Simulation summary

Within r²SCAN, the tetragonal BaO$_{2}$(001) surface (space group I4/mmm, No. 139) (d$_{slab}$ = 10.3 Å) is found to have an ionization energy of 4.59 eV. the AlGaScN$_{3}$(11-20) surface (space group P3m1, No. 156) (d$_{slab}$ = 8.1 Å) was studied in PBEsol, where its ionization energy equals 4.59 eV. A nanosheet of ZrHf$_{2}$Se$_{6}$ (space group C2/m, No. 12) (thickness of 2 layers) was studied in LDA, where its ionization energy equals 5.65 eV. The (010) surface of In3PAsSb (space group Imm2) (8.9 Å film) was studied in HSEsol, where its ionization energy equals 5.14 eV. Within LDA, the SiO$_{2}$(110) surface (space group I-4, No. 82) (d$_{slab}$ = 6.3 Å) is found to have an ionization energy of 8.40 eV. When SiO2 (amorphous) is measured, the ionisation energy is 9.4 eV. the MgGaInO$_{4}$(11-20) surface (space group R3m, No. 160) (d$_{slab}$ = 5.0 Å) was studied in PBEsol, where its ionization energy equals 5.83 eV. Within PBE, the (11-20) surface of Cd2Hg2S3Se (space group P3m1) (6.4 Å film) is found to have an ionization energy of 5.90 eV. Within r²SCAN, the ordered Sc$_{0.75}$Al$_{0.25}$N(010) surface (space group C2/m, No. 12) (d$_{slab}$ = 4.6 Å) is found to have an ionization energy of 3.68 eV. Within PBEsol, the (010) surface of alpha-PbF2 (space group Pnma) (9.6 Å film) is found to have an ionization energy of 6.09 eV. A nanosheet of ordered MoSe$_{0.25}$S$_{0.75}$Te was studied in PBE (remark: doubtful), where its ionization energy equals 4.50 eV. Within SCAN, a nanosheet of BiSb$_{3}$Se$_{2}$Te$_{4}$ is found to have an ionization energy of 5.11 eV. Within PBEsol, the ordered Zr$_{0.5}$Ti$_{0.5}$O$_{2}$(100) surface (space group I-4m2, No. 119) (d$_{slab}$ = 3.9 Å) is found to have an ionization energy of 7.23 eV. Within PW91, the (0001) surface of CaMg2Bi2 (space group P-3m1) (7.6 Å film) is found to have an ionization energy of 3.52 eV. Within HSE06@PBE, the ordered Si$_{1.5}$Ge$_{0.5}$C(110) surface (space group C222$_{1}$, No. 20) (d$_{slab}$ = 13.7 Å) is found to have an ionization energy of 5.03 eV. Within HSE06, the LuF$_{3}$(11-20) surface (space group P-3m1, No. 164) (d$_{slab}$ = 7.7 Å) is found to have an ionization energy of 10.39 eV. A nanosheet of AgP$_{2}$BiSe$_{6}$ (space group R-3, No. 148) (1L nanosheet) was studied in PBE+D3(BJ) (remark: doubtful), where its ionization energy equals 5.64 eV.